cubic Cs2RbBiF6 (space group Fm-3m) by DFT (LDA) → mh* (harmonic average over directions) 1.220 m₀
marcasite-type RuP2, +1% uniaxial strain parallel to [100] by DFT-PBEsol → mh* (harmonic average over directions) 0.252 m₀, E(ε) − E(0) 1.348 meV per atom, tension-positive uniaxial stress 3.231 GPa
rhombohedral ordered Mg0.2Cd0.4Zn0.4Te (space group R3m) by optB88-vdW → mh* (harmonic average over directions) 0.205 m₀
trigonal YScInN3 (space group P3m1) by DFT (r2SCAN) (remark: doubtful) → mh* (harmonic average over directions) 0.435 m₀